Computed values

formula; symmetry; case; theory; result; experiment
(001)-oriented B1 lead monotelluride surface; -; slab thickness = 19.7 Å; MACE-MPA-0 (machine-learned potential); surface energy 0.15 J/m^2; -
(100)-oriented HfTiSi2 surface; Pmn2_1; slab thickness = 5.6 Å; PET-OMat-S (machine-learned potential); surface energy 1.82 J/m^2; -
SnPtSe4; C2/m; sheet, 2 layers; PBE+D3(BJ); ionization potential (IP) 5.33 eV; -
(100)-oriented LaCuAl3 surface; I4mm; slab thickness = 6.5 Å; PBE; average DOS within approximately ±0.2 eV of the Fermi level 0.637 states/eV per atom; -
WMoN2; Pmm2; substitutional Sb impurity at the W site (Sb_{W}), 1 out of 8; PBEsol; substitution energy E_sub 3.18 eV; -
RuGe; Pm-3m; -; PBEsol; atomic volume 13.5 Å³/atom; -
tin(IV) oxide (SnO2); P3_221; (0001) facet, slab thickness = 10.4 Å; HSEsol; calculated minimum direct energy gap 3.323 eV; bulk SnO2 (tetragonal, P42/mnm): band gap = 3.6 eV
KCo2In9; P6/mmm; Ni substituting for Co, 1 in 4; PET-OMat-S (machine-learned potential); substitution energy E_sub -0.38 eV; -